Computed values

When Ni2RhPd in Pmmm is calculated with r2SCAN, the magnetic moment per atom is 0.8 μB/atom.
We ran r2SCAN on KRaAmWO6 in F-43m, cubic and found that its magnetic moment per atom is 0.6 μB/atom.
We ran r2SCAN on La5CoSn2 in Pbam, orthorhombic and found that its magnetic moment per atom is 0.0 μB/atom.
When Ca2CrNbO6 in P21/c, monoclinic is calculated with r2SCAN+U, the magnetic moment per atom is 0.0 μB/atom.
When RaGdCuO2(BO3) in P4bm, tetragonal is calculated with r2SCAN, the magnetic moment per atom is 0.0 μB/atom.
When Na3AcPu2S6 in C2/m, monoclinic is calculated with r2SCAN, the magnetic moment per atom is 0.0 μB/atom.
When Sc4Co4Ge7 in I4/mmm, tetragonal is calculated with r2SCAN, the magnetic moment per atom is 0.0 μB/atom.
When LiGdAuAl in F-43m, cubic is calculated with r2SCAN, the magnetic moment per atom is 0.0 μB/atom.
We ran r2SCAN on MgPd14Pt in P4/mmm, tetragonal and found that its magnetic moment per atom is 0.3 μB/atom.
When Sc5MgAg3 in P63/mcm, hexagonal is calculated with r2SCAN, the magnetic moment per atom is 0.1 μB/atom.
When RbPuO3Cl in P21/m is calculated with r2SCAN+U, the magnetic moment per atom is 0.3 μB/atom.
When Ti3CrAl2 in Cmmm, orthorhombic is calculated with r2SCAN, the magnetic moment per atom is 0.0 μB/atom.